Compound, Space group, Method, Shear sound speed (polycrystalline) [km/s], θD^el [K]
AlGa3In2P6, C2, PET-MAD-S 1.6+D3(BJ) (machine-learned potential), 3.183, 378.1